Simulation summary

According to DFT (r2SCAN), InAu$_{2}$La$_{2}$ (P4/mbm, No. 127) has a magnetic moment of 0.00 μB per atom.
According to r2SCAN+U, LiTiO2 (I41/a) has a magnetic moment of 0.00 μB per atom.
At the DFT (r2SCAN) level, K$_{2}$HP$_{3}$O$_{9}$ (P1, No. 1) shows a magnetic moment of 0.00 μB per atom.
According to hybrid DFT (HSE06), FeOF (iron(III) oxyfluoride) (P2$_{1}$/c, No. 14) has a magnetic moment of 0.00 μB per atom.
According to hybrid DFT (HSE06), Zn$_{3}$Cs$_{2}$S$_{4}$ (P2/c, No. 13) has a magnetic moment of 0.00 μB per atom.
At the DFT (r2SCAN) level, MoAlSi (P3112) shows a magnetic moment of 0.00 μB per atom.
At the DFT (r2SCAN) level, Eu2Be3SiP2 (P3m1) shows a magnetic moment of 1.75 μB per atom.
At the DFT (r2SCAN) level, YBC (Cmcm) shows a magnetic moment of 0.00 μB per atom.
According to r2SCAN+U, CoCsF$_{4}$ (P4/nmm, No. 129) has a magnetic moment of 0.00 μB per atom.
According to DFT (r2SCAN), ZnS2O7 (C2) has a magnetic moment of 0.00 μB per atom.
At the r2SCAN+rVV10 level, Hf5AlTe2 (I4/mcm) shows a magnetic moment of 0.00 μB per atom.
At the DFT (r2SCAN) level, Ti$_{2}$ScAgTe$_{6}$ (P$\bar{3}$1m, No. 162) shows a magnetic moment of 0.00 μB per atom.